First-principles data

Formula, Theory, Energy above hull [meV/atom], Cohesive energy [eV/atom], Density [g/cm³]
cubic F6InKRb2, r²SCAN, 15, 3.98, 3.84